[r2SCAN-L] CoBiS (Pmn2_1, #31): DOS within ~0.2 eV of E_F = 0.351 states/eV per atom
[DFT (LDA)] davemaoite (CaSiO3) (Pm-3m, #221), uniaxial strain ∥ [001]: +2%, transverse dimensions constant (remark: without LO-TO splitting): highest optical phonon frequency at Γ = 754 cm^-1
[PET-OMat-S (machine-learned potential)] Hg2MgZn3S6 (Cm, #8): V/N = 22.8 Å³/atom
[r2SCAN+SOC] Sr2PtPd3 (R-3m, #166), +1.6% equibiaxial strain in (10-10): V/N = 20.4 Å³/atom
[GFN1-xTB (tight binding)] ordered InAs0.8Sb0.2 (R3m, #160), under 1.5 GPa pressure (remark: without LO-TO splitting): highest optical phonon frequency at Γ = 243 cm^-1
[rMGGAC] RhPt5 (Cmmm, #65), +3% equibiaxial strain in (010): DOS within ~0.2 eV of E_F = 1.725 states/eV per atom
[N12-SX] RbSnH2 (C2, #5): V/N = 29.2 Å³/atom
[ωB97X] SrSc2ZrO6 (P-3m1, #164): calculated band gap E_g = 9.96 eV